Calculated properties

- AlIn2Si3C3N3 (P31m, No. 157): PBE0 ΔH_mix relative to AlSiCN (P3m1) and InSiCN (P3m1) -11.53 meV atom⁻¹